| Formula | Space group | Theory | Formation energy [eV/atom] |
|---|---|---|---|
| ordered SnSTe₀.₅Se₀.₅ | Pmc2₁ | rev-vdW-DF2 | -0.33 |